DFT results

| Compound | Symmetry | System | Method | Energy relative to the unstrained cell [meV/atom] | Mean in-plane stress, positive in tension [GPa] |
|---|---|---|---|---|---|
| Be3 S2 Se2 Zn1 | No. 160 | -3% (0001) biaxial strain | PET-OMAD-S (machine-learned potential) | 16.96 | -5.572 |
| Ca2 I1 N1 | No. 194 | +2% (10-10) biaxial strain | PBEsol | 6.091 | 2.139 |